Simulation summary

1. SnSi2 (I4_1/amd): r2SCAN+D3(BJ) formation energy from the elements 0.35 eV atom⁻¹
2. TbCo2Si (Pnma): DFT (PBE) formation energy from the elements -0.50 eV atom⁻¹
3. ZrTi2VSi4 (Pmm2): DFT (PBE) formation energy from the elements -0.46 eV atom⁻¹
4. Y4CdAs4S (R3m): PET-OMat-S (machine-learned potential) formation energy from the elements -0.95 eV atom⁻¹